First-principles data

The reaction Mo(MeCp)(CO)2(NO) → Mo(MeCp)(CO)(NO)* + CO (Mo(MeCp)(CO)2(NO) = dicarbonyl(methylcyclopentadienyl)(nitrosyl)molybdenum) at a full inhibitor layer of (dimethylamino)trimethylsilane (bound by SiMe3(NMe2) + H* → SiC3H9* + C2H7N; 2.8 per nm²), less one molecule per cell, on amorphous SiO2 with 4.1 OH per nm² (1.45 nm² cell, gas at 10 Pa) was studied in transition-state theory on optB88-vdW//r²SCAN+rVV10 (remark: not checked against measurements; an unconfirmed saddle; one patch of a glass that a learned potential made; the slab has a lower form; with estimated vibrations), where its log10 of the first-order rate constant for reaction of the adsorbed species, in s⁻¹, at 250 °C equals -4.3.

Within transition-state theory on HSE06-D3(BJ)//r²SCAN+rVV10, the reaction HfCl4 → HfCl3* + Cl* at a full inhibitor layer of methanethiol (bound by MeSH + OH* → CH3S* + H2O; 3.3 per nm²), less one molecule per cell, on amorphous HfO2 with 6.7 OH per nm² (1.19 nm² cell, gas at 10 Pa) (remark: not checked against measurements; one patch of a glass that a learned potential made; with estimated vibrations) is found to have a log10 of the first-order rate constant for reaction of the adsorbed species, in s⁻¹, at 250 °C of 4.9.